Computed values

formula  functional  work of interfacial separation [J m⁻²]  minimum interfacial distance [Å]  interfacial dipole [eV]
Ba4Sb2O(101) on a BaTe(100) substrate  r2SCAN+rVV10  0.539  3.38  -0.738